With r²SCAN, we obtain for an In atom (neighbours O at 2.15, 2.17, 2.18, 2.21, 2.23 and 2.24 Å; nearest metal Zn at 3.07 Å; 6.02 Å from the defect) at an O vacancy holding one H (charge 0; as H on metal; the missing O was bonded to 2 In, 1 Ga and 1 Zn; nearest metals Ga at 2.1 Å, In at 2.2 Å, Zn at 2.3 Å, In at 2.3 Å and Zn at 3.3 Å) in amorphous InGaZnO4 (a-InGaZnO4) (remark: not checked against measurements; a learned potential made the glass; the structure isn't a minimum in HSE06; it may ionize in a larger cell; this method's Ga and In couplings were 30 to 70% too small in two measured radicals; the isotropic part lacks core polarization; this form is never the stable one in HSE06) a ¹¹⁵In Fermi contact hyperfine coupling of 107 MHz, a smallest-magnitude eigenvalue of the In-115 hyperfine matrix of 106 MHz, a ¹¹⁵In HFCC (intermediate-magnitude principal component) of 106 MHz and a largest-magnitude eigenvalue of the In-115 hyperfine matrix of 109 MHz.